First-principles data

Within B3LYP-D4/C-PCM with 12 explicit outer waters, the monoanion [TeO(C2H4NO2)(OH)4]⁻ in water solution (octahedral, singlet, ligand bound by 1 amine N; ligand, in any protonation state: glycinate) is found to have an average bond distance between Te and the amine N of the ligand of 2.223 Å, a mean distance from tellurium to its oxo oxygen atoms of 1.889 Å, a mean Te–O(hydroxo) distance of 1.972 Å, a number of H-bonds donated to outer-shell waters of 4 and a total number of HBs accepted from the outer solvating waters of 8.